Simulation summary

* tetragonal CdZnGe2P4 (I-4, #82), light: 520, lifetime: 1, gap: HSE06, bands: semilocal: HSE06, with r2SCAN's spin-orbit correction calculated cell absorber E_g 1.86 eV
* orthorhombic Cu2ZnFe2Al2Te8 (Cmm2, #35): r2SCAN+rVV10 crystallographic density D_x 5.45 g/cm^3, crystal binding energy relative to isolated atoms 3.41 eV atom⁻¹
* hexagonal Be3WN4 (P63mc, #186): DFT-HSE06 calculated band gap E_g 4.31 eV
* orthorhombic NiW2O7 (Pnna, #52): r2SCAN+U+rVV10 (remark: the magnetic order is undecided) maximum atomic magnetic moment μ_max 1.71 Bohr magnetons, saturation magnetization 0.00 T, E(lowest non-FM order) − E(FM) 0.0 meV per magnetic atom
* monoclinic Sr2Ga2SiO7 (P21, #4): DFT-r2SCAN net spin moment 0.00 Bohr magnetons per atom
* Ga2HfO5 (Pnnm): DFT-r2SCAN crystallographic density D_x 6.08 g/cm^3, energy relative to competing phases 101 meV per atom, crystal binding energy relative to isolated atoms 5.91 eV atom⁻¹
* monoclinic CoThCl6 (C2/c, #15): r2SCAN+U+rVV10 crystallographic density D_x 4.21 g/cm^3, energy relative to competing phases 10 meV per atom
* hexagonal MnNi3 (P63/mmc, #194): DFT-PBEsol modulus of rigidity (G) 97 GPa, Young's modulus 250 GPa